Compound; Space group; System; Method; Result; lab value
AuBiSSe; #160; -; PBEsol; "lattice parameter along the a axis 4.073 Å; cell length c 18.51 Å; ρ_calc 9.681 g cm⁻³; nearest-neighbor distance averaged over all atoms 2.749 Å"; -
Si2GeO6; C2; -1% biaxial strain in the (001) plane; PBEsol; "lattice parameter along the a axis 8.569 Å; cell length b 4.872 Å; cell length c 5.543 Å; ρ_calc 3.226 g cm⁻³; nearest-neighbor distance averaged over all atoms 1.649 Å; distance from germanium to the closest atom in its first coordination shell 1.757 Å"; -
indium monosulfide (InS); #140; ε_[001] = -0.75%, uniaxial; PBE; "lattice parameter along the a axis 7.956 Å; cell length c 6.622 Å; ρ_calc 4.655 g cm⁻³; nearest-neighbor distance averaged over all atoms 2.711 Å; distance from sulfur to the closest atom in its first coordination shell 2.510 Å; longest S–X distance (X = first-shell neighbor) 2.510 Å"; unstrained InS (Pnnm): density 5.18 g/cm³
Mg3F2Br4; I4/mmm; -; PBE; "lattice parameter along the a axis 7.857 Å; cell length c 7.652 Å; ρ_calc 3.027 g cm⁻³; nearest-neighbor distance averaged over all atoms 2.279 Å"; -